DFT results

According to HSE06 on r²SCAN geometries, an O atom (bonded to 3 Ga; 3.10 Å from the defect) at interstitial H (charge -1; as H on metal; nearest metals Ga at 1.5 Å, Ga at 2.4 Å, Ga at 3.1 Å, Ga at 3.2 Å and Ga at 3.3 Å) in amorphous Ga2O3 (remark: such values missed their lab check; a learned potential made the glass; usually not the lowest form at this charge) has an electric quadrupole coupling constant C_Q of the O-17 nucleus of 5.80 MHz. According to r²SCAN+rVV10//rev-vdW-DF2, Mo(NH)(PF3)_ads → Mo(PF3)_ads + NH_ads on Mo2N(001) (β phase, Mo/N surface termination) (remark: the same calculation in rev-vdW-DF2 missed its lab check; close to its periodic image, so may depend on the cell's size; only an estimate, as no saddle converged; the top lies below the separated reactants or products) has an activation energy from the adsorbed reactant of 0.30 eV. According to PBEsol on HSE06 geometries, Ga on Al's site next to N on O's site in theta-Al2O3 [C2/m] (charge 0, spin 1/2, on the Al site with 4 O at a mean 1.77 Å and the O site with 3 Al at a mean 1.79 Å, about C1 symmetry, nucleus: O with 3 Al at 1.76 to 1.88 Å, 2.9 Å from the atom with the most spin) has an isotropic ¹⁷O hyperfine constant A_iso of -2.38 MHz, a uniaxial hyperfine constant b of the oxygen-17 nucleus (A∥ = a + 2b) of -4.82 MHz, a ¹⁷O quadrupolar coupling constant C_Q of 3.36 MHz and an atomic spin population (Voronoi partitioning) of 0.029 electrons. At the PBEsol (partly with r²SCAN force constants) + T-matrix and Boltzmann transport level, W on Ge's site in zinc-blende GeSi [F-43m] (ordered model, charge -2, no free-carrier scattering) (remark: the same calculation in r2SCAN missed its lab check on dopants that give free carriers; from a small supercell, whose images affect the defect strongly; the real, disordered material conducts heat much less well) shows a n_defect for a 10% reduction in κ_L at 300 K of 1.7e+18 per cm³ and a n_defect for a 50% reduction in κ_L at 300 K of 3.7e+19 per cm³. According to r²SCAN+rVV10, an adsorbed Ta4 cluster on an α-cristobalite SiO2(101) slab with areal densities of 2.4 nm⁻² for OSi(CH3)3 and 2.4 nm⁻² for OH (lowest in energy among the flat-lying isomers) (remark: may include a change of the surface itself; an atom lies within the surface; the flat form isn't level) has a shortest Ta-Ta internuclear distance in the cluster of 2.46 Å, a shortest bond length to surface O of 2.03 Å, a Q_Bader of the cluster of 2.02 e, a cluster-projected net spin moment, Hirshfeld scheme of 0.1 Bohr magnetons and an adhesion energy of the cluster to the support, without cluster relaxation energy (positive = attractive) of 3.56 eV. At the ωB97M(2) with measured sublimation enthalpies and rev-vdW-DF2's formation energy of the solid level, the reaction 5 Ni(dmap)2(g) + 3 AlI3(g) → Ni5Al3(s) + 5 Hdmap(g) + 5 CH3N(CH3)CH2C(CH3)O(g) + 9/2 I2(g) (Hdmap: 1-dimethylamino-2-propanol, dmap: 1-dimethylamino-2-propoxide) (remark: the same calculation in ωB97M-V missed its lab check) shows a reaction enthalpy at 298 K of 9.35 eV. At the r²SCAN level, Au on In's site in InAl3P4 [P-43m] (an ordered alloy) shows a minimum Au–P interatomic distance in charge state +1 of 2.45 Å, an Au displacement from the ideal lattice site, charge state +1 of 0.01 Å, a minimum Au–P interatomic distance in charge state -1 of 2.44 Å, an Au displacement from the ideal lattice site, charge state -1 of 0.02 Å, a minimum Au–P interatomic distance in charge state -2 of 2.44 Å and an Au displacement from the ideal lattice site, charge state -2 of 0.01 Å. According to r²SCAN ΔSCF on r²SCAN+rVV10 geometries, a surface Co atom (bonded to 9 Co, and to C and O of the adsorbate; level with the adsorbate-free surface's top heavy atom; one of 3 alike) beside intact adsorbed tricarbonyl(1,3-cyclohexadiene)ruthenium on pristine cobalt (0001) substrate (adsorption density 1.19 nm⁻²) (remark: its lab check passed, but had no case like this; about the mean of a spin-split line) has a Co 2p3/2 core-level shift with respect to the substrate line of -0.05 eV, an initial-state contribution to the substrate-referenced cobalt 2p3/2 binding-energy shift of -0.11 eV and a relaxation contribution to the Co 2p3/2 chemical shift with respect to the substrate peak of 0.06 eV. At the r²SCAN with half a core hole level, an O atom (neighbours Ga at 1.82 Å (which has 4 O), In at 2.10 Å (4 O), In at 2.14 Å (5 O); 2.39 Å from the defect) at an O vacancy (charge 0; the missing O was bonded to 2 In and 1 Ga; nearest metals Ga at 1.6 Å, In at 1.8 Å, In at 2.5 Å, In at 3.3 Å and In at 3.5 Å) in amorphous In-Ga-Zn-O (In:Ga:Zn = 4:1:1) (remark: such values missed their lab check; a learned potential made the glass) shows a shift in the O K-edge absorption threshold with respect to the same atom without the defect of -0.40 eV and a shift of the intensity-weighted mean energy of the O K-edge absorption vs. the same atom with the defect absent of -0.34 eV. According to HSE06 on r²SCAN geometries, an O atom (bonded to 3 Ga; 3.84 Å from the defect) at interstitial H (charge +1; as a hydroxyl; nearest metals Ga at 2.3 Å, Zn at 2.4 Å, Zn at 2.8 Å, Ga at 3.0 Å and Ga at 3.3 Å) in a-GaZnO (Ga:Zn = 5:1) (remark: such values missed their lab check; a learned potential made the glass) has an electric quadrupole coupling constant C_Q of the O-17 nucleus of 5.94 MHz. At the r²SCAN with semicore states level, a Ga atom (bonded to 5 O at 1.86 to 2.35 Å) in a-InGaO (In:Ga = 2:1) (pristine, quenched model 7) (remark: such values missed their lab check; a learned potential made the glass) shows a C_Q (e²qQ/h) of ⁷¹Ga of 21.1 MHz. According to PBEsol, C diffusion along the fcc Ir Σ3[1-10](112) STGB (remark: the same calculation in r2SCAN missed its lab check) has a diffusion barrier of interstitial C along [1-10] of 0.49 eV and a diffusion barrier of interstitial C along [11-1] of 2.04 eV.